DFT results

HoScB$_{4}$ (P6/mmm, no. 191) by r2SCAN meta-GGA => enthalpy of formation -0.78 eV/atom
CuTe$_{5}$ (P$\bar{3}$m1, no. 164) by rev-vdW-DF2 => enthalpy of formation 0.03 eV/atom
GeSi$_{4}$As$_{4}$ (I$\bar{4}$, no. 82) by r2SCANh => enthalpy of formation -0.05 eV/atom
SrHgHfZrO$_{6}$ (Pc, no. 7) by r2SCAN meta-GGA => enthalpy of formation -2.96 eV/atom
Ag2HgSiTe2Se2 (C2) by r2SCAN+rVV10 => enthalpy of formation -0.19 eV/atom
Mn$_{2}$AsTe (P$\bar{6}$m2, no. 187) by r2SCAN meta-GGA => enthalpy of formation -0.40 eV/atom
RbCrTiV2O8 (Cm) by r2SCAN+U => enthalpy of formation -2.59 eV/atom
Mg4Hg2Si (P4/mmm) by r2SCAN meta-GGA => enthalpy of formation -0.16 eV/atom